corundum (Al2O3), Rh_Al defect, charge -1, spin 1/2, about C1 symmetry, nucleus: O with 3 Al at 1.78 to 1.93 Å and 1 Rh at 2.21 Å, 2.21 Å from the atom with the most spin by r2SCAN on HSE06 geometries (remark: in a test radical the isotropic part was over 25% off the all-electron value) → isotropic ¹⁷O HFCC -85.7 MHz, ¹⁷O dipolar hyperfine coupling T (A∥ = a_iso + 2T) -16.8 MHz
AlHI on Al/Cu-terminated η2-CuAl(001) (axis setting b < c < a) by rev-vdW-DF2 (remark: this method missed its lab check) → ΔE_f vs. Al(s) and HI(g) -1.97 eV
bare GaN(10-10), C atom (in C2H6N; bonded to 3 H and N; one of 2 alike) of reacted SiH(NMe2)3 (split into C4H13N2Si (on Ga and N) and C2H6N (on Ga)), coverage 1.01 per nm² by PBEsol ΔSCF on r2SCAN+rVV10 geometries (remark: not checked against measurements; other products may be lower) → C 1s core-electron binding energy shift (ΔCEBE) from C attached to 3 H and one N in gaseous (Me2N)3SiH -1.01 eV
reaction Si2Cl6* → 2 SiCl3* on Si-terminated CoSi2(111) precovered with 2.7 (EtCp) per nm², supercell area of 1.49 nm² by r2SCAN+rVV10//rev-vdW-DF2 (remark: the same calculation in rev-vdW-DF2 missed its lab check on clean surfaces' barriers; only an estimate, as no saddle converged; the clean surface's cell may differ in width; the clean surface's value is doubtful; it binds differently on the clean surface) → E_TS(covered) − E_TS(clean), both relative to the gas phase 1.47 eV
surface step Mo((CH3)3CN)2(NH3)* → Mo((CH3)3CN)2* + NH3*, β-Mo2N(001), Mo/N termination by optB88-vdW//rev-vdW-DF2 (remark: this method puts whole depositions too far uphill; the program warned about an electronic state) → reaction energy at infinite separation of the adsorbed species -0.70 eV
SiCl4* → SiCl3* + Cl* on the Ni-terminated (100) surface of δ-Ni2Si (b < a < c setting) with 2.9 CH2CHCH2/nm² preadsorbed, supercell area of 1.05 nm² by RPBE//rev-vdW-DF2 (remark: the layer rearranges into a higher form than its reference, and a lower one may exist) → TS energy vs. gas-phase reactant 2.15 eV
amorphous InGaZnO4, O atom (bonded to 1 In, 1 Ga and 1 Zn; 3.39 Å from the defect) at an O vacancy with one H 3.4 Å away (charge -1; as H on metal; the missing O was bonded to 3 In and 1 Ga; the metals nearest to the vacant site are Ga at 1.5 Å, Zn at 1.9 Å, Ga at 2.2 Å, Zn at 3.2 Å and Ga at 3.3 Å) by HSE06 on r2SCAN geometries (remark: such values missed their lab check; a learned potential made the glass; metals trap two of the electrons, and in HSE06 such forms are almost never as stable as charge +1) → ¹⁷O quadrupolar coupling constant C_Q 4.33 MHz
clean (0001) surface of ruthenium, band of the symmetric Ru-O stretch of O bonded to C and two Ru (mixed with the skeletal bend at Ru bonded to O and 9 Ru; one mode per cell) at the reacting site after the step OMe* → H2C=O* + H* (earlier: OMe is adsorbed alone), 1.0 nm² surface cell by DFT-PBEsol (remark: the product may have lower forms) → d_avg of the bonds involved in the stretching mode 2.118 Å